Ag<sub>2</sub>HfSeO<sub>6</sub> (Fm-3m) / PET-OMat-S+D3(BJ) (machine-learned potential) / G<sub>H</sub> 81.59 GPa / modulus of elasticity (Hill average) 213.0 GPa / elastic stiffness constant C<sub>11</sub> 335.7 GPa / elastic stiffness constant C<sub>12</sub> 105.5 GPa / elastic stiffness constant C<sub>44</sub> 64.62 GPa / Poisson's ratio (Voigt–Reuss–Hill average) 0.305
ordered MgS<sub>0.5</sub>Se<sub>0.25</sub>Te<sub>0.25</sub> (P3m1) / MACE-MPA-0 (machine-learned potential) / G<sub>H</sub> 15.56 GPa / modulus of elasticity (Hill average) 41.81 GPa / elastic stiffness constant C<sub>11</sub> 65.47 GPa / elastic stiffness constant C<sub>12</sub> 35.84 GPa / elastic stiffness constant C<sub>13</sub> 32.10 GPa / elastic stiffness constant C<sub>33</sub> 70.11 GPa
ZrAuAl (Pnma) / PET-MAD-S 1.6 (machine-learned potential) / G<sub>H</sub> 59.96 GPa / modulus of elasticity (Hill average) 156.1 GPa / Poisson's ratio (Voigt–Reuss–Hill average) 0.302 / isotropic aggregate V<sub>P</sub> 4.711 km s⁻¹ / polycrystalline transverse sound velocity 2.510 km s⁻¹ / Debye temperature from elastic wave velocities 316.6 K
BeZn<sub>4</sub>Se<sub>4</sub>Te (R3m) / MACE-MPA-0+D3(BJ) (machine-learned potential) / G<sub>H</sub> 28.65 GPa / modulus of elasticity (Hill average) 75.02 GPa / elastic stiffness constant C<sub>11</sub> 113.2 GPa / elastic stiffness constant C<sub>12</sub> 46.34 GPa / elastic stiffness constant C<sub>13</sub> 37.13 GPa / elastic stiffness constant C<sub>33</sub> 122.8 GPa
AgCu<sub>2</sub>Sn<sub>4</sub> (R-3m) / PET-OMat-S (machine-learned potential) / G<sub>H</sub> 17.83 GPa / modulus of elasticity (Hill average) 48.67 GPa / elastic stiffness constant C<sub>11</sub> 83.31 GPa / elastic stiffness constant C<sub>12</sub> 54.27 GPa / elastic stiffness constant C<sub>13</sub> 45.09 GPa / elastic stiffness constant C<sub>33</sub> 85.26 GPa
Fe3MnNi8 (C2/m) / MACE-MPA-0 (machine-learned potential) / G<sub>H</sub> 97.77 GPa / modulus of elasticity (Hill average) 250.4 GPa / Poisson's ratio (Voigt–Reuss–Hill average) 0.280 / isotropic aggregate V<sub>P</sub> 6.153 km s⁻¹ / polycrystalline transverse sound velocity 3.399 km s⁻¹ / Debye temperature from elastic wave velocities 502.2 K
FeAuBi<sub>4</sub> (P2/m) / SevenNet-l3i5 (machine-learned potential) / G<sub>H</sub> 15.08 GPa / modulus of elasticity (Hill average) 41.96 GPa / Poisson's ratio (Voigt–Reuss–Hill average) 0.392 / isotropic aggregate V<sub>P</sub> 2.698 km s⁻¹ / polycrystalline transverse sound velocity 1.139 km s⁻¹ / Debye temperature from elastic wave velocities 129.6 K
In<sub>8</sub>Al<sub>2</sub>P<sub>8</sub>BiSb (Pm) / PET-MAD-S 1.6 (machine-learned potential) / G<sub>H</sub> 27.22 GPa / modulus of elasticity (Hill average) 71.00 GPa / Poisson's ratio (Voigt–Reuss–Hill average) 0.304 / isotropic aggregate V<sub>P</sub> 4.473 km s⁻¹ / polycrystalline transverse sound velocity 2.373 km s⁻¹ / Debye temperature from elastic wave velocities 264.4 K